Calculated properties

| Crystal | Space group | Method | Result |
|---|---|---|---|
| TaRe7Te8Se8Cl32 | P1, triclinic | HSE06+D3 | computed E_gap 1.40 eV |
| Co2ZrGe | P6_3/mmc, hexagonal | r2SCAN | density 8.07 g cm⁻³; formation energy ΔE_cp relative to the most competing phases 129 meV atom⁻¹; cohesive energy (E_coh) 5.12 eV/atom; density of states at the Fermi level 0.40 per eV per atom |